With DFT-r2SCAN, we obtain for NbBa2O3N (Cmcm, no. 63) a C11 of 184 GPa, a C12 of 72.7 GPa, a C13 of 68.3 GPa, a C22 of 209 GPa, a C23 of 57.1 GPa and a C33 of 230 GPa. Calculations on Ba5Nb2O9(O2) (C2/c) with DFT-r2SCAN yield a C44 of 35.8 GPa, a C55 of 39.6 GPa, a C66 of 34.8 GPa, a C15 of 14.4 GPa, a C25 of 6.2 GPa and a C35 of -0.9 GPa. Calculations on Mg6ScCa (P4/mmm, no. 123) with DFT-r2SCAN yield a C11 of 46.0 GPa, a C12 of 34.8 GPa, a C13 of 31.0 GPa, a C33 of 48.6 GPa, a C44 of 36.4 GPa and a C66 of 38.4 GPa. Calculations on YPSe2S2 (P-1) with r2SCAN+rVV10 yield a C11 of 71.1 GPa, a C12 of 10.7 GPa, a C13 of 13.1 GPa, a C22 of 62.1 GPa, a C23 of 10.8 GPa and a C33 of 22.8 GPa.